Crystal & Space group & Functional & Result \\
\hline
Ca2Ir4GaGe3 & P-4m2 & DFT-r2SCAN & E$_{f}$ -0.72 eV/atom \\
triclinic C$_{8}$H$_{12}$Br$_{2}$O & P-1 & r2SCAN+rVV10 & single-crystal elastic constant C24 1.1 GPa; single-crystal elastic constant C25 -0.6 GPa; single-crystal elastic constant C26 0.7 GPa; single-crystal elastic constant C34 0.2 GPa; single-crystal elastic constant C35 -1.3 GPa; single-crystal elastic constant C36 0.9 GPa \\